First-principles data

FeCoPdNi (space group No. 47), ε_biax = -1.5% in the (100) plane; PBE (remark: doubtful); mean Fermi velocity: 3.598 10⁵ m/s